Computed values

CHGNet 0.3.0+D3(BJ) (machine-learned potential) predicts that Sb2Te3 (diantimony tritelluride) (space group #166) ((0001) in-plane biaxial strain of -1.5%) has an energy relative to the unstrained structure of 0.947 meV/atom and a ⟨σ∥⟩ (tension positive) of -0.356 GPa.